Calculations on AlZn<sub>6</sub>AgTe<sub>2</sub>S<sub>6</sub> [No. 8] with r²SCAN yield a volumetric mass density of 4.56 g cm⁻³, an energy above the convex hull of competing phases of 63 meV atom⁻¹ and an atomization energy per atom of 3.14 eV per atom.